First-principles data

r²SCAN predicts that interstitial Ca at the Frank partial of interstitial type in Si [Fd-3m] (Burgers vector 1/3⟨111⟩, line along ⟨110⟩, fault plane (111), core structure: 5/7 ring, with every atom fourfold, one defect per 15.4 Å of line) (remark: this method missed its lab check) has an Eb to the dislocation (q = +2, Eb > 0 attractive) of 1.95 eV and an Eb to the dislocation (q = +1, Eb > 0 attractive) of 2.23 eV. HSE06 on r²SCAN geometries gives substitutional Cu on the Si site at the Si-core 90° Shockley partial in the basal plane of carborundum (SiC) [P6₃mc] (4H polytype, Burgers vector 1/3⟨1-100⟩, line along ⟨11-20⟩, glide plane (0001), core structure: glide set, with the single-period reconstruction, one defect per 12.3 Å of line) (remark: the same calculation in r2SCAN missed its lab check in Si) an Eb to the dislocation (q = -1, Eb > 0 attractive) of 2.93 eV, an Eb to the dislocation (q = +1, Eb > 0 attractive) of 4.31 eV and an Eb to the dislocation (q = 0, Eb > 0 attractive) of 3.10 eV. HSE06 on r²SCAN geometries predicts that Li_i at the Ga-terminated core of the 30° Shockley partial in gallium monoarsenide (GaAs) [F-43m] (Burgers vector 1/6⟨112⟩, line along ⟨110⟩, glide plane (111), core structure: glide set, with its core atoms paired along the line, one defect per 16.0 Å of line) (remark: the same calculation in r2SCAN missed its lab check in Si; includes the potential of a charged line, which depends on the cell) has an Eb to the dislocation (q = +1, Eb > 0 attractive) of 0.70 eV.